Relaxed structures from a DFT study of the reaction GeH4(g) + H* → GeH3* + H2(g) (exchange with a surface group; the molecule's H atom bonds to the surface group's H atom, and the rest of the molecule stays on the surface) at a surface Ga atom on H-covered GaN(0001)

They can include metastable forms and reference structures, such as a clean host or a free molecule. Learned potentials proposed many of the starting structures, and made any amorphous part.

A slab (B3F9Ga48GeH22N48), relaxed in r2SCAN+rVV10 with the first 45 atoms held:
131
Lattice="11.0051 0 0 -5.5026 9.5307 0 0 0 27.5" pbc="T T F"
F 3.091 1.156 6
F 8.459 2.099 6
F -0.544 3.099 6
F -2.412 4.332 6
F 2.956 5.276 6
F 4.958 6.276 6
F 3.091 7.509 6
F -2.546 8.453 6
F -0.544 9.453 6
B 3.668 0 6.457
B -1.834 3.177 6.457
B 3.668 6.354 6.457
H 9.171 0 6.987
H 0.917 1.588 6.987
H 6.42 1.588 6.987
H 3.668 3.177 6.987
H 0.917 4.765 6.987
H 6.42 4.765 6.987
H -1.834 6.354 6.987
H -4.585 7.942 6.987
H 0.917 7.942 6.987
N 3.668 0 7.997
N 9.171 0 7.997
N 0.917 1.588 7.997
N 6.42 1.588 7.997
N -1.834 3.177 7.997
N 3.668 3.177 7.997
N 0.917 4.765 7.997
N 6.42 4.765 7.997
N -1.834 6.354 7.997
N 3.668 6.354 7.997
N -4.585 7.942 7.997
N 0.917 7.942 7.997
Ga 1.834 0 8.635
Ga 7.337 0 8.635
Ga -0.917 1.588 8.635
Ga 4.586 1.588 8.635
Ga 1.834 3.177 8.635
Ga 7.337 3.177 8.635
Ga -0.917 4.765 8.635
Ga 4.585 4.765 8.635
Ga -3.668 6.354 8.635
Ga 1.834 6.354 8.635
Ga -0.917 7.942 8.635
Ga 4.585 7.942 8.635
N 1.83 0 10.58
N 7.337 0 10.566
N -0.915 1.585 10.581
N 4.587 1.593 10.58
N 1.834 3.178 10.566
N 7.333 3.177 10.581
N -0.915 4.769 10.581
N 4.588 4.761 10.577
N -3.669 6.354 10.566
N 1.829 6.354 10.577
N -0.915 7.939 10.58
N 4.588 7.947 10.577
Ga 3.668 0 11.223
Ga 0.918 1.59 11.225
Ga 6.421 1.587 11.225
Ga -1.834 3.177 11.225
Ga 3.668 3.179 11.227
Ga 0.919 4.766 11.227
Ga 6.418 4.767 11.227
Ga -1.836 6.353 11.225
Ga 3.668 6.354 11.22
Ga 0.919 7.942 11.227
Ga 6.418 7.941 11.227
Ga 3.668 9.529 11.227
N 3.668 0 13.188
N 0.919 1.595 13.162
N 6.424 1.583 13.162
N -1.834 3.177 13.193
N 3.662 3.18 13.163
N 0.923 4.763 13.163
N 6.419 4.772 13.164
N -1.841 6.353 13.162
N 3.668 6.354 13.174
N 0.923 7.946 13.163
N 6.42 7.936 13.163
N 3.663 9.527 13.163
Ga 4.599 1.615 13.8
Ga 10.101 1.561 13.804
Ga 7.306 3.18 13.804
Ga -0.9 4.79 13.804
Ga 4.59 4.755 13.815
Ga 1.823 6.355 13.815
Ga -0.901 7.917 13.8
Ga 4.592 7.952 13.814
Ga -3.698 9.529 13.8
Ga 7.338 -0.001 13.85
Ga 1.834 3.178 13.85
Ga 7.335 6.353 13.85
N 1.81 0.003 15.761
N 7.337 0.001 15.762
N 4.6 1.608 15.761
N 10.099 1.566 15.767
N 1.833 3.177 15.762
N 7.312 3.178 15.767
N 4.592 4.749 15.759
N -0.904 4.786 15.767
N -3.668 6.353 15.762
N 1.816 6.356 15.76
N -0.908 7.92 15.761
N 4.596 7.957 15.759
Ga 3.668 0 16.032
Ga -1.834 3.177 16.036
Ga 3.668 6.354 16.181
Ga 0.93 1.611 16.516
Ga 6.433 1.565 16.516
Ga 3.648 3.179 16.504
Ga 0.936 4.753 16.507
Ga 6.421 4.788 16.508
Ga -1.861 6.354 16.516
Ga 6.427 7.924 16.504
Ga 0.929 7.958 16.504
Ga 3.648 9.521 16.507
H 3.675 6.357 18.032
H 0.915 1.583 18.066
H 6.416 1.593 18.066
H 3.672 3.168 18.055
H 0.942 4.781 18.061
H 6.393 4.779 18.062
H -1.828 6.355 18.066
H -4.581 7.949 18.055
H 0.908 7.944 18.055
H 3.669 9.502 18.061
Ge 3.664 6.351 19.611
H 3.974 4.919 19.985
H 2.266 6.794 19.98
H 4.745 7.336 19.998

A slab (B3F9Ga48GeH22N48), relaxed in r2SCAN+rVV10 with the first 45 atoms held:
131
Lattice="11.0051 0 0 -5.5026 9.5307 0 0 0 27.5" pbc="T T F"
F 3.091 1.156 6
F 8.459 2.099 6
F -0.544 3.099 6
F -2.412 4.332 6
F 2.956 5.276 6
F 4.958 6.276 6
F 3.091 7.509 6
F -2.546 8.453 6
F -0.544 9.453 6
B 3.668 0 6.457
B -1.834 3.177 6.457
B 3.668 6.354 6.457
H 9.171 0 6.987
H 0.917 1.588 6.987
H 6.42 1.588 6.987
H 3.668 3.177 6.987
H 0.917 4.765 6.987
H 6.42 4.765 6.987
H -1.834 6.354 6.987
H -4.585 7.942 6.987
H 0.917 7.942 6.987
N 3.668 0 7.997
N 9.171 0 7.997
N 0.917 1.588 7.997
N 6.42 1.588 7.997
N -1.834 3.177 7.997
N 3.668 3.177 7.997
N 0.917 4.765 7.997
N 6.42 4.765 7.997
N -1.834 6.354 7.997
N 3.668 6.354 7.997
N -4.585 7.942 7.997
N 0.917 7.942 7.997
Ga 1.834 0 8.635
Ga 7.337 0 8.635
Ga -0.917 1.588 8.635
Ga 4.586 1.588 8.635
Ga 1.834 3.177 8.635
Ga 7.337 3.177 8.635
Ga -0.917 4.765 8.635
Ga 4.585 4.765 8.635
Ga -3.668 6.354 8.635
Ga 1.834 6.354 8.635
Ga -0.917 7.942 8.635
Ga 4.585 7.942 8.635
N 1.829 0 10.577
N 7.336 0 10.566
N -0.915 1.585 10.58
N 4.588 1.593 10.577
N 1.835 3.177 10.566
N 7.332 3.176 10.58
N -0.915 4.769 10.58
N 4.587 4.762 10.58
N -3.668 6.354 10.566
N 1.83 6.354 10.581
N -0.914 7.938 10.577
N 4.588 7.946 10.58
Ga 3.668 0 11.22
Ga 9.169 0 11.225
Ga 0.919 1.588 11.227
Ga 6.418 1.587 11.227
Ga -1.834 3.177 11.224
Ga 3.668 3.175 11.227
Ga 0.918 4.764 11.225
Ga 6.42 4.767 11.225
Ga -1.835 6.356 11.227
Ga 3.668 6.354 11.225
Ga -4.584 7.943 11.227
Ga 0.916 7.944 11.227
N 3.668 0 13.174
N 9.165 0 13.162
N 0.923 1.592 13.163
N 6.419 1.582 13.163
N -1.834 3.177 13.19
N 3.663 3.173 13.163
N 0.921 4.76 13.162
N 6.423 4.771 13.162
N -1.84 6.357 13.163
N 3.669 6.354 13.191
N -4.579 7.94 13.163
N 0.917 7.949 13.163
Ga 1.823 0 13.815
Ga -0.9 1.563 13.802
Ga 4.591 1.598 13.815
Ga 7.307 3.175 13.802
Ga 4.599 4.738 13.803
Ga -0.904 4.792 13.801
Ga 1.804 6.356 13.803
Ga -0.912 7.933 13.815
Ga 4.602 7.967 13.803
Ga 7.336 0 13.85
Ga 1.835 3.176 13.85
Ga -3.668 6.355 13.85
N 1.816 0.001 15.759
N 7.337 0 15.762
N 4.595 1.604 15.76
N 10.099 1.567 15.763
N 1.834 3.178 15.762
N 7.312 3.178 15.763
N 4.598 4.744 15.765
N -0.904 4.786 15.763
N -3.669 6.353 15.762
N 1.81 6.354 15.765
N -0.909 7.927 15.76
N 4.598 7.964 15.765
Ga -1.834 3.177 16.033
Ga 3.668 6.354 16.035
Ga 3.668 0 16.181
Ga 9.144 0 16.516
Ga 0.932 1.603 16.505
Ga 6.426 1.568 16.505
Ga 3.648 3.17 16.506
Ga 0.93 4.742 16.516
Ga 6.433 4.788 16.516
Ga -1.854 6.359 16.505
Ga -4.569 7.928 16.506
Ga 0.921 7.963 16.506
H 3.664 0.001 18.034
H 9.177 0 18.066
H 0.922 1.585 18.057
H 6.415 1.587 18.057
H 3.668 3.161 18.059
H 0.914 4.771 18.066
H 6.417 4.76 18.066
H -1.833 6.359 18.057
H -4.571 7.951 18.059
H 0.903 7.951 18.059
Ge 3.671 0 19.612
H 2.213 0.111 19.996
H 4.499 1.209 19.986
H -1.195 8.21 19.986

A slab (B3F9Ga48GeH20N48), relaxed in r2SCAN+rVV10 with the first 45 atoms held:
129
Lattice="11.0051 0 0 -5.5026 9.5307 0 0 0 27.5" pbc="T T F"
F 3.091 1.156 6
F 8.459 2.099 6
F -0.544 3.099 6
F -2.412 4.332 6
F 2.956 5.276 6
F 4.958 6.276 6
F 3.091 7.509 6
F -2.546 8.453 6
F -0.544 9.453 6
B 3.668 0 6.457
B -1.834 3.177 6.457
B 3.668 6.354 6.457
H 9.171 0 6.987
H 0.917 1.588 6.987
H 6.42 1.588 6.987
H 3.668 3.177 6.987
H 0.917 4.765 6.987
H 6.42 4.765 6.987
H -1.834 6.354 6.987
H -4.585 7.942 6.987
H 0.917 7.942 6.987
N 3.668 0 7.997
N 9.171 0 7.997
N 0.917 1.588 7.997
N 6.42 1.588 7.997
N -1.834 3.177 7.997
N 3.668 3.177 7.997
N 0.917 4.765 7.997
N 6.42 4.765 7.997
N -1.834 6.354 7.997
N 3.668 6.354 7.997
N -4.585 7.942 7.997
N 0.917 7.942 7.997
Ga 1.834 0 8.635
Ga 7.337 0 8.635
Ga -0.917 1.588 8.635
Ga 4.586 1.588 8.635
Ga 1.834 3.177 8.635
Ga 7.337 3.177 8.635
Ga -0.917 4.765 8.635
Ga 4.585 4.765 8.635
Ga -3.668 6.354 8.635
Ga 1.834 6.354 8.635
Ga -0.917 7.942 8.635
Ga 4.585 7.942 8.635
N -0.915 1.585 10.58
N 4.587 1.593 10.577
N 1.834 3.176 10.568
N 7.333 3.181 10.579
N -0.915 4.774 10.581
N 4.586 4.762 10.583
N -3.666 6.355 10.569
N 1.83 6.356 10.584
N -0.915 7.936 10.573
N 4.59 7.942 10.581
N -3.675 9.529 10.573
N 1.833 9.526 10.564
Ga 0.92 1.583 11.226
Ga 6.423 1.586 11.217
Ga -1.832 3.181 11.219
Ga 3.668 3.175 11.227
Ga 0.917 4.766 11.224
Ga 6.42 4.771 11.225
Ga -1.833 6.361 11.239
Ga 3.668 6.354 11.228
Ga -4.581 7.944 11.234
Ga 0.908 7.943 11.235
Ga -1.836 9.525 11.215
Ga 3.666 9.527 11.219
N 6.432 1.579 13.146
N 0.924 1.585 13.162
N -1.831 3.185 13.182
N 3.663 3.17 13.171
N 0.919 4.762 13.163
N 6.417 4.777 13.167
N -1.838 6.368 13.178
N 3.667 6.352 13.203
N -4.574 7.942 13.169
N 0.902 7.948 13.172
N -1.837 9.524 13.155
N 3.663 9.523 13.152
Ga 1.842 -0.001 13.843
Ga 4.601 1.566 13.784
Ga 10.098 1.561 13.782
Ga 1.822 3.172 13.826
Ga 7.31 3.177 13.785
Ga 4.598 4.74 13.799
Ga -0.905 4.801 13.806
Ga 1.797 6.362 13.807
Ga 4.61 7.969 13.805
Ga 1.835 9.524 13.839
Ga -3.666 6.36 13.862
Ga -0.928 7.956 13.865
N 4.628 1.578 15.702
N 10.079 1.564 15.733
N 7.322 3.195 15.738
N 1.839 9.522 15.749
N 1.825 0.005 15.766
N 1.825 3.169 15.764
N 4.584 4.734 15.815
N -0.894 4.79 15.772
N 1.802 6.355 15.768
N 7.332 6.351 15.776
N -0.93 7.959 15.802
N 4.599 7.957 15.766
Ga -1.829 3.182 16.023
Ga 3.655 6.365 16.047
Ga 3.657 3.103 16.284
Ga 3.66 0.023 16.451
Ga 0.896 1.575 16.483
Ga 6.451 1.574 16.461
Ga 0.93 4.752 16.525
Ga 6.455 4.784 16.53
Ga -1.851 6.375 16.526
Ga -4.562 7.942 16.515
Ga 0.904 7.974 16.518
Ga 3.637 9.528 16.509
H 0.794 1.649 18.024
H 6.479 1.649 18.005
H 9.181 0.01 18.056
H 3.581 2.581 18.085
H 0.973 4.748 18.074
H 6.411 4.721 18.078
H -1.835 6.332 18.077
H -4.585 7.956 18.067
H 0.942 7.954 18.07
Ge 3.618 1.013 18.72
H 2.404 1.051 19.644
H 4.862 1.146 19.592

A slab (B3F9Ga48GeH20N48), relaxed in r2SCAN+rVV10 with the first 45 atoms held:
129
Lattice="11.0051 0 0 -5.5026 9.5307 0 0 0 27.5" pbc="T T F"
F 3.091 1.156 6
F 8.459 2.099 6
F -0.544 3.099 6
F -2.412 4.332 6
F 2.956 5.276 6
F 4.958 6.276 6
F 3.091 7.509 6
F -2.546 8.453 6
F -0.544 9.453 6
B 3.668 0 6.457
B -1.834 3.177 6.457
B 3.668 6.354 6.457
H 9.171 0 6.987
H 0.917 1.588 6.987
H 6.42 1.588 6.987
H 3.668 3.177 6.987
H 0.917 4.765 6.987
H 6.42 4.765 6.987
H -1.834 6.354 6.987
H -4.585 7.942 6.987
H 0.917 7.942 6.987
N 3.668 0 7.997
N 9.171 0 7.997
N 0.917 1.588 7.997
N 6.42 1.588 7.997
N -1.834 3.177 7.997
N 3.668 3.177 7.997
N 0.917 4.765 7.997
N 6.42 4.765 7.997
N -1.834 6.354 7.997
N 3.668 6.354 7.997
N -4.585 7.942 7.997
N 0.917 7.942 7.997
Ga 1.834 0 8.635
Ga 7.337 0 8.635
Ga -0.917 1.588 8.635
Ga 4.586 1.588 8.635
Ga 1.834 3.177 8.635
Ga 7.337 3.177 8.635
Ga -0.917 4.765 8.635
Ga 4.585 4.765 8.635
Ga -3.668 6.354 8.635
Ga 1.834 6.354 8.635
Ga -0.917 7.942 8.635
Ga 4.585 7.942 8.635
N -0.915 1.585 10.58
N 4.587 1.593 10.577
N 1.834 3.177 10.566
N 7.332 3.181 10.579
N -0.915 4.774 10.581
N 4.587 4.763 10.58
N -3.667 6.354 10.57
N 1.831 6.355 10.583
N -0.916 7.936 10.575
N 4.59 7.942 10.581
N -3.674 9.529 10.576
N 1.833 9.526 10.564
Ga 0.92 1.586 11.226
Ga 6.422 1.587 11.217
Ga -1.833 3.181 11.219
Ga 3.668 3.177 11.225
Ga 0.918 4.765 11.225
Ga 6.418 4.77 11.229
Ga -1.834 6.359 11.237
Ga 3.669 6.352 11.229
Ga -4.582 7.943 11.233
Ga 0.91 7.942 11.231
Ga -1.835 9.527 11.218
Ga 3.667 9.527 11.218
N 6.431 1.581 13.147
N 0.924 1.588 13.162
N -1.832 3.184 13.182
N 3.663 3.173 13.161
N 0.921 4.76 13.162
N 6.414 4.775 13.17
N 3.669 6.35 13.201
N -1.839 6.365 13.178
N -4.575 7.94 13.17
N 0.905 7.946 13.168
N -1.836 9.527 13.166
N 3.664 9.523 13.151
Ga 1.831 0 13.827
Ga 4.6 1.588 13.786
Ga 10.098 1.563 13.783
Ga 1.833 3.173 13.842
Ga 7.309 3.177 13.789
Ga 4.593 4.732 13.816
Ga -0.902 4.797 13.805
Ga 1.8 6.358 13.806
Ga -0.92 7.946 13.847
Ga 4.606 7.966 13.805
Ga 1.836 9.524 13.836
Ga -3.669 6.356 13.863
N 4.624 1.6 15.706
N 10.08 1.565 15.734
N 7.318 3.188 15.745
N 1.842 9.517 15.742
N 1.822 0.006 15.772
N 1.829 3.172 15.759
N 4.58 4.731 15.809
N -0.899 4.792 15.771
N 1.803 6.355 15.766
N 7.332 6.35 15.777
N -0.924 7.954 15.805
N 4.602 7.958 15.765
Ga -1.832 3.182 16.024
Ga 3.66 6.359 16.044
Ga 3.668 0.043 16.263
Ga 0.898 1.595 16.484
Ga 6.449 1.564 16.461
Ga 3.648 3.127 16.469
Ga 0.933 4.744 16.516
Ga 6.44 4.781 16.526
Ga -1.857 6.365 16.532
Ga -4.567 7.932 16.522
Ga 0.921 7.97 16.521
Ga 3.64 9.529 16.507
H 0.797 1.585 18.026
H 6.48 1.576 18.007
H 9.179 0.009 18.054
H 3.583 0.597 18.111
H 0.961 4.748 18.069
H 6.41 4.72 18.077
H -1.834 6.334 18.081
H -4.586 7.953 18.072
H 0.944 7.95 18.071
Ge 3.616 2.143 18.733
H 4.869 2.055 19.597
H 2.406 2.135 19.66

A slab (B3F9Ga48GeH20N48), relaxed in r2SCAN+rVV10 with the first 45 atoms held:
129
Lattice="11.0051 0 0 -5.5026 9.5307 0 0 0 27.5" pbc="T T F"
F 3.091 1.156 6
F 8.459 2.099 6
F -0.544 3.099 6
F -2.412 4.332 6
F 2.956 5.276 6
F 4.958 6.276 6
F 3.091 7.509 6
F -2.546 8.453 6
F -0.544 9.453 6
B 3.668 0 6.457
B -1.834 3.177 6.457
B 3.668 6.354 6.457
H 9.171 0 6.987
H 0.917 1.588 6.987
H 6.42 1.588 6.987
H 3.668 3.177 6.987
H 0.917 4.765 6.987
H 6.42 4.765 6.987
H -1.834 6.354 6.987
H -4.585 7.942 6.987
H 0.917 7.942 6.987
N 3.668 0 7.997
N 9.171 0 7.997
N 0.917 1.588 7.997
N 6.42 1.588 7.997
N -1.834 3.177 7.997
N 3.668 3.177 7.997
N 0.917 4.765 7.997
N 6.42 4.765 7.997
N -1.834 6.354 7.997
N 3.668 6.354 7.997
N -4.585 7.942 7.997
N 0.917 7.942 7.997
Ga 1.834 0 8.635
Ga 7.337 0 8.635
Ga -0.917 1.588 8.635
Ga 4.586 1.588 8.635
Ga 1.834 3.177 8.635
Ga 7.337 3.177 8.635
Ga -0.917 4.765 8.635
Ga 4.585 4.765 8.635
Ga -3.668 6.354 8.635
Ga 1.834 6.354 8.635
Ga -0.917 7.942 8.635
Ga 4.585 7.942 8.635
N 7.338 -0.001 10.57
N 4.587 1.592 10.58
N 10.09 1.58 10.581
N 1.834 3.177 10.566
N 7.332 3.172 10.579
N -0.915 4.769 10.579
N 4.588 4.762 10.577
N -3.669 6.358 10.564
N 1.828 6.355 10.576
N -0.912 7.943 10.581
N 4.587 7.948 10.576
N -3.672 9.529 10.583
Ga 3.669 0.002 11.229
Ga 0.918 1.589 11.225
Ga 6.417 1.584 11.228
Ga -1.833 3.173 11.218
Ga 3.668 3.177 11.225
Ga 0.92 4.768 11.226
Ga 6.422 4.767 11.217
Ga -1.835 6.358 11.218
Ga 3.667 6.357 11.217
Ga 0.921 7.942 11.232
Ga 6.413 7.943 11.231
Ga 3.668 9.526 11.237
N 6.431 4.773 13.147
N 3.669 0.004 13.201
N 0.921 1.594 13.162
N 6.414 1.579 13.17
N 3.663 3.181 13.161
N 9.173 3.169 13.182
N 0.924 4.766 13.162
N -1.838 6.361 13.151
N 3.666 6.358 13.166
N 0.927 7.944 13.17
N 6.407 7.939 13.168
N 3.663 9.52 13.178
Ga 4.592 1.622 13.816
Ga 10.103 1.557 13.805
Ga 1.833 3.181 13.841
Ga 7.309 3.176 13.788
Ga -0.907 4.791 13.782
Ga 4.6 4.766 13.786
Ga -3.667 6.36 13.835
Ga 1.831 6.353 13.827
Ga -0.897 7.919 13.804
Ga 4.582 7.939 13.847
Ga -3.702 9.527 13.805
Ga 1.834 9.529 13.862
N 7.318 3.165 15.745
N -0.925 4.788 15.734
N 4.625 4.754 15.706
N -3.66 6.368 15.741
N 7.332 0.003 15.777
N -0.899 1.562 15.77
N 4.58 1.623 15.809
N 1.829 3.182 15.759
N 1.822 6.348 15.771
N -0.901 7.926 15.765
N 4.578 7.931 15.805
N -3.699 9.53 15.766
Ga -1.832 3.171 16.024
Ga -1.843 9.525 16.044
Ga 3.667 6.311 16.265
Ga 0.933 1.61 16.515
Ga 6.44 1.573 16.525
Ga 3.647 3.228 16.468
Ga 0.898 4.759 16.483
Ga 6.45 4.79 16.46
Ga -1.863 6.356 16.506
Ga 6.423 7.914 16.521
Ga 0.935 7.952 16.521
Ga 3.646 9.519 16.531
H 0.797 4.769 18.025
H 6.482 4.775 18.006
H 9.171 0.022 18.08
H 0.961 1.606 18.068
H 6.41 1.634 18.076
H 3.583 5.763 18.105
H -1.828 6.344 18.054
H -4.558 7.934 18.07
H 0.917 7.932 18.071
Ge 3.617 4.216 18.731
H 4.871 4.311 19.591
H 2.41 4.229 19.662

A slab (B3F9Ga48GeH20N48), relaxed in r2SCAN+rVV10 with the first 45 atoms held:
129
Lattice="11.0051 0 0 -5.5026 9.5307 0 0 0 27.5" pbc="T T F"
F 3.091 1.156 6
F 8.459 2.099 6
F -0.544 3.099 6
F -2.412 4.332 6
F 2.956 5.276 6
F 4.958 6.276 6
F 3.091 7.509 6
F -2.546 8.453 6
F -0.544 9.453 6
B 3.668 0 6.457
B -1.834 3.177 6.457
B 3.668 6.354 6.457
H 9.171 0 6.987
H 0.917 1.588 6.987
H 6.42 1.588 6.987
H 3.668 3.177 6.987
H 0.917 4.765 6.987
H 6.42 4.765 6.987
H -1.834 6.354 6.987
H -4.585 7.942 6.987
H 0.917 7.942 6.987
N 3.668 0 7.997
N 9.171 0 7.997
N 0.917 1.588 7.997
N 6.42 1.588 7.997
N -1.834 3.177 7.997
N 3.668 3.177 7.997
N 0.917 4.765 7.997
N 6.42 4.765 7.997
N -1.834 6.354 7.997
N 3.668 6.354 7.997
N -4.585 7.942 7.997
N 0.917 7.942 7.997
Ga 1.834 0 8.635
Ga 7.337 0 8.635
Ga -0.917 1.588 8.635
Ga 4.586 1.588 8.635
Ga 1.834 3.177 8.635
Ga 7.337 3.177 8.635
Ga -0.917 4.765 8.635
Ga 4.585 4.765 8.635
Ga -3.668 6.354 8.635
Ga 1.834 6.354 8.635
Ga -0.917 7.942 8.635
Ga 4.585 7.942 8.635
N 7.338 -0.001 10.57
N 4.587 1.591 10.581
N 10.09 1.58 10.581
N 1.834 3.177 10.566
N 7.332 3.172 10.579
N -0.915 4.769 10.58
N 4.588 4.762 10.577
N -3.669 6.358 10.564
N 1.828 6.355 10.576
N -0.912 7.943 10.581
N 4.587 7.948 10.576
N -3.672 9.529 10.583
Ga 3.669 0.001 11.229
Ga 0.918 1.589 11.225
Ga 6.418 1.584 11.228
Ga -1.833 3.173 11.219
Ga 3.668 3.177 11.225
Ga 0.92 4.768 11.226
Ga 6.423 4.767 11.217
Ga -1.835 6.358 11.218
Ga 3.667 6.358 11.217
Ga 0.921 7.942 11.232
Ga 6.413 7.943 11.231
Ga 3.668 9.526 11.237
N 6.431 4.773 13.147
N 3.668 0.004 13.201
N 0.921 1.594 13.162
N 6.414 1.579 13.17
N 3.663 3.181 13.161
N 9.173 3.169 13.182
N 0.924 4.766 13.162
N -1.839 6.361 13.151
N 3.666 6.358 13.165
N 0.927 7.944 13.17
N 6.407 7.939 13.168
N 3.663 9.52 13.178
Ga 4.592 1.622 13.816
Ga 10.103 1.557 13.805
Ga 1.833 3.181 13.841
Ga 7.309 3.176 13.788
Ga -0.907 4.791 13.783
Ga 4.6 4.766 13.785
Ga -3.667 6.36 13.836
Ga 1.831 6.353 13.827
Ga -0.897 7.919 13.804
Ga 4.582 7.938 13.847
Ga -3.702 9.527 13.806
Ga 1.834 9.528 13.863
N 7.318 3.165 15.745
N -0.925 4.788 15.734
N 4.624 4.754 15.705
N -3.66 6.367 15.742
N 7.332 0.003 15.777
N -0.899 1.561 15.771
N 4.58 1.623 15.809
N 1.829 3.182 15.759
N 1.822 6.348 15.771
N -0.901 7.926 15.765
N 4.578 7.931 15.805
N -3.699 9.529 15.766
Ga -1.832 3.171 16.023
Ga -1.843 9.525 16.044
Ga 3.667 6.31 16.265
Ga 0.933 1.61 16.516
Ga 6.44 1.573 16.526
Ga 3.648 3.227 16.467
Ga 0.898 4.759 16.483
Ga 6.449 4.789 16.46
Ga -1.863 6.356 16.507
Ga 6.423 7.914 16.521
Ga 0.936 7.952 16.522
Ga 3.646 9.519 16.531
H 0.796 4.769 18.025
H 6.481 4.778 18.006
H 9.172 0.021 18.08
H 0.962 1.606 18.069
H 6.411 1.634 18.076
H 3.583 5.761 18.105
H -1.828 6.345 18.054
H -4.559 7.934 18.071
H 0.917 7.932 18.071
Ge 3.616 4.215 18.731
H 4.868 4.309 19.596
H 2.406 4.227 19.658
